## F migration along the N-terminated Rh(111)/TiN(111) coincidence interface, 16:13 surface unit cells, twist angle 13.9°, in-plane strain in TiN of -0.4% and -0.4%
RPBE results
remark: the same calculation in r2SCAN missed its lab check; an idealized interface
activation energy including any defect formation (along [-101]): 1.66 eV
activation energy including any defect formation (along [1-21]): 1.66 eV

## the aqueous half-reaction [Cu(C4H5NO4)(H2O)2] + e⁻ ⇌ [Cu(C4H5NO4)(H2O)]⁻ + H2O, ligand, in any protonation state: L-aspartate
ωB97M-V/C-PCM//B3LYP-D4 with no outer waters and a literature proton hydration energy results
remark: the same calculation in ωB97M-V/SMD missed its lab check
standard reduction potential vs SHE: 0.10 V